Formula & Method & Result \\
\hline
Sn(100) on MnPd(101) & r2SCAN+rVV10 & work of separation 2.03 J/m²; shortest distance across 2.65 Å; contact potential -0.753 eV \\
MgPd(111) on CoSi$_2$(111) & r2SCAN+rVV10 & work of separation 2.80 J/m²; shortest distance across 2.25 Å; contact potential -0.782 eV \\
Na$_3$Sb(0001) on TiO$_2$(101) (P4$_2$/mnm) & r2SCAN+rVV10 & work of separation 0.757 J/m²; shortest distance across 2.28 Å; interface dipole -1.61 eV \\
RbCl(100) on Lu$_2$O$_3$(100) & r2SCAN+rVV10 & work of separation 1.01 J/m²; shortest distance across 2.59 Å; interface dipole -0.137 eV \\